Computed values

Formula & Symmetry & System & Functional & Specific surface energy [J m⁻²] \\
\hline
CaAuSb & P63mc & (10-10) surface, 4.0 Å film & r2SCAN & 0.75 \\
La-Rh-Zn compound LaRh$_2$Zn$_5$ & Immm & (010) slab, film thickness 11.2 Å & PET-MAD-S 1.6 (machine-learned potential) & 1.11 \\